Calculated properties

At the r2SCAN on PBEsol geometries level, Ta45N30O25 in amorphous form (liquid-quenched) (remark: a learned potential made the glass) shows an approximate Ta contribution to the projected density of states at the Fermi level of 88 %, an approximate N contribution to the projected density of states at the Fermi level of 7 % and an approximate O contribution to the projected density of states at the Fermi level of 5 %.
At the vdW-DF2 level, hexafluoroacetylacetone (enol form) adsorbed on clean Ti(0001) (molecular adsorption, coverage 0.84 nm⁻²) (remark: at best metastable, as a reacted form is lower in r2SCAN+rVV10) shows a length of the shortest adsorbate-to-surface O-Ti bond of 2.12 Å.